Within HSE06 hybrid DFT, CaSnO3 (R-3) (+2.25% shear strain between [0001] and [1-100]) is found to have a mean nearest-neighbour distance of 2.097 Å, a minimum distance from Ca to its nearest neighbors of 2.280 Å and a distance from Ca to its farthest first-shell neighbor of 2.508 Å. Within rev-vdW-DF2, Ti2Pt2Se7Te (P3m1) (on the lattice of Zr2Pt2Se7Te) is found to have a mean nearest-neighbour distance of 2.597 Å and an average Ti-site bond length (6 nearest neighbors) of 2.625 Å. Within DFT (PBEsol), Al2CoRu2 (#160) (on the lattice of Ru2Rh2Co) is found to have a mean nearest-neighbour distance of 2.541 Å and an average Al-site bond length (12 nearest neighbors) of 2.673 Å. Y3InN (Pm-3m) (on the lattice of Y3TiN) was studied in r2SCAN meta-GGA, where its mean nearest-neighbour distance equals 2.610 Å and its average In-site bond length (12 nearest neighbors) equals 3.408 Å. Mo7Co6 (R-3m) (+4.5% uniaxial strain along [1-100], other dimensions held) was studied in r2SCAN meta-GGA, where its mean nearest-neighbour distance equals 2.475 Å, its minimum distance from Co to its nearest neighbors equals 2.337 Å and its distance from Co to its farthest first-shell neighbor equals 2.977 Å. Within HSE06 hybrid DFT, F6MgMnRb2 (#123) (+1.5% biaxial strain in the (001) plane, other dimensions held) (remark: not the ground state) is found to have a mean nearest-neighbour distance of 2.243 Å, a minimum distance from Mn to its nearest neighbors of 2.091 Å and a distance from Mn to its farthest first-shell neighbor of 2.188 Å. Within r2SCAN meta-GGA, AgC4CuN6 (#38) (+2% biaxial strain in the (001) plane, other dimensions held) is found to have a mean nearest-neighbour distance of 1.313 Å, a minimum distance from Ag to its nearest neighbors of 2.031 Å and a distance from Ag to its farthest first-shell neighbor of 2.032 Å. Cr2IrO8Sb (#65) (on the lattice of IrCr2BiO8) was studied in r2SCAN meta-GGA (remark: doubtful), where its mean nearest-neighbour distance equals 1.985 Å and its average Sb-site bond length (6 nearest neighbors) equals 2.018 Å. Ba2FeO6Ru (#225) (+1.5% uniaxial strain along [111], other dimensions held) was studied in r2SCAN meta-GGA, where its mean nearest-neighbour distance equals 2.165 Å, its minimum distance from Ba to its nearest neighbors equals 2.841 Å and its distance from Ba to its farthest first-shell neighbor equals 2.871 Å. Within HSE06+D3, beta-InSe (+2.25% shear strain between [11-20] and [1-100]) is found to have a mean nearest-neighbour distance of 2.634 Å, a minimum distance from In to its nearest neighbors of 2.634 Å and a distance from In to its farthest first-shell neighbor of 2.789 Å. LaNbP2 (#166) (on the lattice of LaHfP2) was studied in DFT (PBEsol), where its mean nearest-neighbour distance equals 2.697 Å and its average Nb-site bond length (6 nearest neighbors) equals 2.615 Å. CInN2Ti4 (#187) (on the lattice of Ti4AlCN2) was studied in r2SCAN meta-GGA, where its mean nearest-neighbour distance equals 2.190 Å and its average In-site bond length (12 nearest neighbors) equals 2.942 Å. Al6CoGe2 (#174) (-4.5% uniaxial strain along [11-20], other dimensions held) was studied in r2SCAN meta-GGA, where its mean nearest-neighbour distance equals 2.417 Å, its minimum distance from Co to its nearest neighbors equals 2.310 Å and its distance from Co to its farthest first-shell neighbor equals 2.499 Å. Lu2O7Si2 (#227) (on the lattice of Sc2Si2O7) was studied in r2SCAN meta-GGA, where its mean nearest-neighbour distance equals 1.838 Å and its average Lu-site bond length (2 nearest neighbors) equals 2.014 Å. Within DFT (PBEsol), AsSeTa (#129) (on the lattice of UAsSe) is found to have a mean nearest-neighbour distance of 2.795 Å and an average Ta-site bond length (9 nearest neighbors) of 2.895 Å. Within r2SCAN meta-GGA, Ta5Ru (Cmmm) (+3% shear strain between [010] and [100]) is found to have a mean nearest-neighbour distance of 2.743 Å, a minimum distance from Ta to its nearest neighbors of 2.731 Å and a distance from Ta to its farthest first-shell neighbor of 3.332 Å. Within HSE06 hybrid DFT, chalcopyrite AgAlS2 (I-42d) (+3% shear strain between [110] and [001]) is found to have a mean nearest-neighbour distance of 2.333 Å, a minimum distance from Ag to its nearest neighbors of 2.565 Å and a distance from Ag to its farthest first-shell neighbor of 2.590 Å. BeCdZnSe3 (Imm2) (-3.6% uniaxial strain along [010], other dimensions held) was studied in HSE06 hybrid DFT, where its mean nearest-neighbour distance equals 2.369 Å, its minimum distance from Be to its nearest neighbors equals 2.253 Å and its distance from Be to its farthest first-shell neighbor equals 2.279 Å. Within DFT (PBEsol), Ga3Li (#65) (on the lattice of ZnGa3) is found to have a mean nearest-neighbour distance of 2.816 Å and an average Li-site bond length (12 nearest neighbors) of 2.880 Å. Pd7Sn3 (#12) (+3% biaxial strain in the (001) plane, other dimensions held) was studied in r2SCAN meta-GGA, where its mean nearest-neighbour distance equals 2.717 Å, its minimum distance from Sn to its nearest neighbors equals 2.693 Å and its distance from Sn to its farthest first-shell neighbor equals 3.550 Å. Within HSE06 hybrid DFT, Au2I4KTl (#23) (-3.6% biaxial strain in the (010) plane, other dimensions held) is found to have a mean nearest-neighbour distance of 2.816 Å, a minimum distance from Tl to its nearest neighbors of 3.498 Å and a distance from Tl to its farthest first-shell neighbor of 4.409 Å. SrOsF6 (R-3) (on the lattice of BaOsF6) was studied in DFT (PBEsol), where its mean nearest-neighbour distance equals 2.054 Å. La2Pd2Au3 (C2/m) (+1.5% biaxial strain in the (010) plane, other dimensions held) was studied in r2SCAN meta-GGA, where its mean nearest-neighbour distance equals 2.897 Å, its minimum distance from Au to its nearest neighbors equals 2.819 Å and its distance from Au to its farthest first-shell neighbor equals 3.333 Å. BGaZr2 (#166) (+1% biaxial strain in the (11-20) plane, other dimensions held) was studied in r2SCAN meta-GGA, where its mean nearest-neighbour distance equals 2.534 Å, its minimum distance from Zr to its nearest neighbors equals 2.412 Å and its distance from Zr to its farthest first-shell neighbor equals 2.425 Å. LuRu (#221) (on the lattice of ScRu) was studied in r2SCAN meta-GGA, where its mean nearest-neighbour distance equals 2.771 Å and its average Lu-site bond length (8 nearest neighbors) equals 2.771 Å. wurtzite AlN (+4.5% shear strain between [1-100] and [11-20]) was studied in HSE06 hybrid DFT, where its mean nearest-neighbour distance equals 1.878 Å, its minimum distance from N to its nearest neighbors equals 1.878 Å and its distance from N to its farthest first-shell neighbor equals 1.898 Å. rutile-type IrO2 (+2.25% shear strain between [110] and [001]) was studied in r2SCAN meta-GGA, where its mean nearest-neighbour distance equals 1.958 Å, its minimum distance from O to its nearest neighbors equals 1.958 Å and its distance from O to its farthest first-shell neighbor equals 2.001 Å. TaRh2 (Immm) (on the lattice of TaPt2) was studied in r2SCAN meta-GGA, where its mean nearest-neighbour distance equals 2.802 Å and its average Rh-site bond length (12 nearest neighbors) equals 2.821 Å. CrB-type SiY (+2.25% shear strain between [001] and [010]) was studied in r2SCAN meta-GGA, where its mean nearest-neighbour distance equals 2.716 Å, its minimum distance from Y to its nearest neighbors equals 2.949 Å and its distance from Y to its farthest first-shell neighbor equals 3.131 Å. Within r2SCAN meta-GGA, Ta2Ti2W3 (#166) (on the lattice of Ta2W3Mo2) is found to have a mean nearest-neighbour distance of 2.750 Å and an average Ti-site bond length (8 nearest neighbors) of 2.772 Å. Within DFT (PBEsol), AsCrIr5 (#123) (on the lattice of CrPt5As) is found to have a mean nearest-neighbour distance of 2.625 Å and a d_avg (Ir site to first-shell neighbours) of 2.694 Å. Ir3La2NiP4 (#115) was studied in r2SCAN meta-GGA (remark: doubtful: the cell's symmetry or starting geometry may have kept it from a lower structure), where its mean nearest-neighbour distance equals 2.551 Å, its minimum distance from P to its nearest neighbors equals 2.362 Å and its distance from P to its farthest first-shell neighbor equals 2.443 Å.